MnCl₂(101̄4) surface, reaction Mn* + CO(g) → Mn(CO)* at a top Mn atom (originally bonded to 5 Cl), 1.58 nm² cell by r²SCAN+rVV10 (remark: not checked against measurements) -> reaction energy of ligand uptake -0.42 eV
single ruthenium adatom at an A-type step, with its square microfacet, on Ag(111) by DFT-PBEsol (remark: the same calculation in r2SCAN+rVV10 missed its lab check on metal adatoms; the adatom is metastable, as it's lower once it enters or rearranges the surface) -> step-foot adsorption energy, E_ads = E(slab+atom) − E(slab) − E(atom) -4.151 eV
freestanding HfO₂ membrane with (101) faces and 6 cation layers, derived from the tetragonal P42/nmc polymorph, indexed on a 3.6 × 3.6 × 5.2 Å cell, bare, doped with 1 Ce for Hf per 45 Å² cell, dopants in the outermost cation layer by LDA on r²SCAN+rVV10 geometries (remark: not checked against measurements; the doped film is only metastable) -> solution energy (taking up fluorite CeO2 and giving off monoclinic HfO2) -0.820 eV per Ce, change in vacuum-level discontinuity on dopant incorporation (surface near the dopants minus remote surface) -0.41 eV
Si dangling bond (two O neighbors and one Si neighbor) near the interface between SiO₂ and Si₀.₇₅Ge₀.₂₅(110) pseudomorphically strained to Si, 1.4 Å into the amorphous SiO2 from interface 1, total charge 0, reaction: Si-H → H in one of that atom's back bonds by HISS (remark: one path at one site in one model; the bonds that change differ from those named; the same calculation in HSE06 missed its lab check) -> energy change of the reaction (products minus reactants) 1.90 eV
polar orthorhombic (Pca21) Hf0.5Zr0.5O2 with Gd on 12.5% of the cation sites and Nb on 12.5% of the cation sites, stress-free, one quasi-random Hf12Zr12Gd4Nb4O64 cell by r²SCAN+rVV10 -> effective coordination number of niobium 6.2, average bond distance of Nb to its bonded neighbors 2.033 Å, effective coordination number of oxygen 3.3, average bond distance of O to its bonded neighbors 2.132 Å
hydrogen interstitial near the interface between monoclinic ZrO₂(001) and amorphous SiO₂, 0.9 Å into the amorphous SiO2 from interface 1, bonded to 1 O at charge +1, bonded to 1 Si at charge -1 by TASK (remark: one site in one model; a metastable level in HSE06; includes a wider rearrangement of the stack; the H stays a proton, with its electrons on the stack's own atoms; the same calculation in HSE06 missed its lab check) -> thermodynamic transition level ε(0/-1) referenced to the valence band maximum of monoclinic ZrO₂ 1.93 eV
Sn₃GaZr₅ in P6₃/mcm, r2SCAN structure by DFT-PBEsol -> average Fermi velocity 3.20 ×10⁵ m/s
vitreous HfO₂, reaction Hf-O + NH3 → Hf-NH2 + H-O of one molecule with one Hf-O bond, at one 2.2 Å bond picked as typical, with the attacked Hf bonded to 6 O, and the leaving O to 4 Hf at angles of 99°, 102° and 105° to the bond by PBE0-D3(BJ) on r²SCAN+rVV10 geometries (remark: a learned potential made the glass) -> computed E_LUMO − E_HOMO at Γ for the starting cell without the molecule 6.44 eV, computed supercell band gap at Γ with the unreacted molecule nearby 6.44 eV
(O₂)_i in amorphous In–Ga–Zn–O (In:Ga:Zn = 4:2:3), at a site beside a void where it rests at charge 0 as a triplet O2 molecule, with O bonded to no metal, and O bonded to no metal by HSE06 (relaxed in HSE06) (remark: a learned potential made the glass; not checked against measurements, and a related check on crystals missed; one site in one model) -> trap depth E_c − E_t (0/2−) 0.78 eV, trap depth E_c − E_t (0/1−) 1.04 eV, trap depth E_c − E_t (1−/2−) 0.52 eV
Mg on W's site in free-standing monolayer 2H-WS2 by dielectric-dependent range-separated hybrid r²SCAN -> upper end of the range of stable charges 1 e, most negative stable charge state -2 e
zinc-blende AlAs in F-43m, O on As's site next to interstitial H, in its lowest form at each charge by hybrid DFT (HSE06) (remark: not checked against measurements) -> minimum eigenvalue of the elastic dipole tensor P(q = +2), electron chemical potential at the VBM (positive for a defect that expands the host) -4.4 eV, intermediate principal value of the force dipole tensor (elastic dipole, positive for dilation of the crystal) in the +2 charge state, E_F at the valence band top 4.1 eV, largest eigenvalue of the defect force-dipole tensor at charge +2, with the Fermi level at the valence band edge (positive when the defect expands the lattice) 5.5 eV
the reaction CH3OH* → CH3O* + H* on Mo(321) by optB88-vdW//rev-vdW-DF2 (remark: not checked against measurements) -> ΔE_r (each adsorbed species calculated separately) -1.78 eV